| formula | case | functional | remark | result |
|---|---|---|---|---|
| gas-phase ion-pair formation e⁻ + SiH2(SiMe3) → SiH2⁻ + SiMe3⁺ + e⁻ | - | B2GP-PLYP-D3(BJ)//ωB97X-D3(BJ) | not checked against measurements | thermochemical onset at 0 K 7.73 eV |
| amorphous InGaZnO4 bearing 6.9 OH groups per square nanometer | surface Ga atom (bonded to 3 O, and to O of the adsorbate; 1.2 Å below the adsorbate-free surface's top heavy atom) beside reacted MeOH (split into CH3O (on Ga) and H (on O)), θ = 0.86 nm⁻² | HSE06 ΔSCF on r2SCAN+rVV10 geometries | its lab check passed, but had no case like this; one small patch, and a learned potential made the glass; the surface is metastable, as it has a lower form; its calibration, in a metal, may not carry over; other products may be lower | Ga 2p3/2 core-level binding energy (CLBE, from the surface's pre-adsorption vacuum level, aligned to one measured peak) 1122.21 eV |
| gaseous Ru(iPrCp)⁻ | triplet, anion of: (isopropylcyclopentadienyl)ruthenium | r2SCAN-D4//ωB97X-D3(BJ) | the singlet is spin-contaminated, so the true gap is probably about twice this; a ground state's spin is unsure | singlet–triplet splitting ΔEST (singlet minus triplet, no ZPE) 0.23 eV |
| bare Ru(0001) | ordered monolayer of the alcohol C18H38O (R-OH → RO* + ½ H2, R = octadecyl), 5.29 molecules per nm², 1 per cell | rev-vdW-DF2 | not checked against measurements | monolayer formation energy per molecule from the uncoated substrate and the vapor (negative values favorable) -2.14 eV; ΔE_rxn per unit area (vs uncoated surface + gas, negative if exothermic) -11.3 eV/nm²; work function of the bare surface 5.35 eV |